Simulation summary

RbLaNb2O7 (P4/mmm); r2SCAN + SOC; hole-band spin splitting 0.00 meV; valence-band spin-splitting strength αv 0.00 eV Å; spin splitting of the conduction band 0.00 meV; CB spin-splitting coefficient α 0.00 eV Å
Tl2SrSe2O6 (C2/m, #12); r2SCAN + SOC; hole-band spin splitting 0.00 meV; valence-band spin-splitting strength αv 0.00 eV Å; spin splitting of the conduction band 0.00 meV; CB spin-splitting coefficient α 0.00 eV Å
Y4Ga2O9 (Pbcn); r2SCAN + SOC; hole-band spin splitting 0.00 meV; valence-band spin-splitting strength αv 0.00 eV Å; spin splitting of the conduction band 0.00 meV; CB spin-splitting coefficient α 0.00 eV Å
NaBa3TaO6 (R-3c); r2SCAN + SOC; hole-band spin splitting 0.00 meV; valence-band spin-splitting strength αv 0.00 eV Å; spin splitting of the conduction band 0.00 meV; CB spin-splitting coefficient α 0.00 eV Å
Pb5I2F8 (R3m); r2SCAN + SOC; hole-band spin splitting 0.00 meV; spin splitting of the conduction band 410 meV
PaTlS3 (R-3, #148); r2SCAN + SOC; hole-band spin splitting 0.00 meV; valence-band spin-splitting strength αv 0.00 eV Å; spin splitting of the conduction band 0.00 meV; CB spin-splitting coefficient α 0.00 eV Å
Al2CS (I-42d, #122); r2SCAN + SOC; hole-band spin splitting 0.00 meV; spin splitting of the conduction band 0.00 meV
Na2C3O2 (C2/c, #15); r2SCAN + SOC; hole-band spin splitting 0.00 meV; valence-band spin-splitting strength αv 0.00 eV Å; spin splitting of the conduction band 0.00 meV; CB spin-splitting coefficient α 0.00 eV Å
GaPO3S (P1, #1); r2SCAN + SOC; hole-band spin splitting 0.00 meV; spin splitting of the conduction band 0.00 meV
LuOHSe (P2_1/m, #11); r2SCAN + SOC; hole-band spin splitting 0.00 meV; valence-band spin-splitting strength αv 0.00 eV Å; spin splitting of the conduction band 0.00 meV; CB spin-splitting coefficient α 0.00 eV Å
La3WO9B (P6_3, #173); r2SCAN + SOC; hole-band spin splitting 8 meV; spin splitting of the conduction band 7 meV; CB spin-splitting coefficient α 0.05 eV Å
MoWBiNaO8 (I-4, #82); r2SCAN + SOC; hole-band spin splitting 53 meV; spin splitting of the conduction band 160 meV
Rb2AgAuCl6 (I4/mmm); r2SCAN + SOC; hole-band spin splitting 0.00 meV; valence-band spin-splitting strength αv 0.00 eV Å; spin splitting of the conduction band 0.00 meV; CB spin-splitting coefficient α 0.00 eV Å
BaAu2GeSe2S2 (C2); r2SCAN + SOC; hole-band spin splitting 27 meV; valence-band spin-splitting strength αv 0.27 eV Å; spin splitting of the conduction band 7 meV; CB spin-splitting coefficient α 0.26 eV Å
C5H7N3OS2 (P-1, #2); r2SCAN + SOC; hole-band spin splitting 0.00 meV; valence-band spin-splitting strength αv 0.00 eV Å; spin splitting of the conduction band 0.00 meV; CB spin-splitting coefficient α 0.00 eV Å
C22H20N2O8 (P-1, #2); r2SCAN + SOC; hole-band spin splitting 0.00 meV; valence-band spin-splitting strength αv 0.00 eV Å; spin splitting of the conduction band 0.00 meV; CB spin-splitting coefficient α 0.00 eV Å